First-principles data

| Compound | Space group | Method | Result |
|---|---|---|---|
| SnMg3Br8 | R-3m, No. 166 | r²SCAN+rVV10 | m_e* 0.62 mₑ |
| PdAs2 | Pa-3, No. 205 | r2SCAN | R(450 nm) 57 %; R(550 nm) 60 %; R(633 nm) 58 %; R(650 nm) 58 % |
| La2PSe | Pmmn, No. 59 | r²SCAN+rVV10 | average partial charge on lanthanum by Bader partitioning 1.63 e; average partial charge on phosphorus by Bader partitioning -1.84 e; average partial charge on selenium by Bader partitioning -1.42 e |
| CoZnMg6O8 | P4/mmm, No. 123 | HSE06 | calculated E_gap 4.44 eV |